Within PBE0-D3(BJ), the gas-phase reaction Ir(CO)3(NO) → Ir(CO)2(NO) + CO is found to have an Ir-L bond length in the reactant (L = leaving ligand, bound through C) of 1.926 Å, a Wiberg-Mayer bond order to the leaving group (total) of 0.76, a relaxed bond force constant k_relaxed for the bond that dissociates of 281 N/m, a Bader fragment charge of the leaving ligand before dissociation of -0.12 e and an electronic dissociation energy to unrelaxed fragments of 193 kJ/mol.
the gas-phase reaction Ir(hfac)(CO)2 → Ir(hfac)(CO) + CO (hfac: hexafluoroacetylacetonato) was studied in PBE0-D3(BJ), where its Ir-L bond length in the reactant (L = leaving ligand, bound through C) equals 1.836 Å, its Wiberg-Mayer bond order to the leaving group (total) equals 1.14, its relaxed bond force constant k_relaxed for the bond that dissociates equals 443 N/m, its Bader fragment charge of the leaving ligand before dissociation equals -0.09 e and its electronic dissociation energy to unrelaxed fragments equals 336 kJ/mol.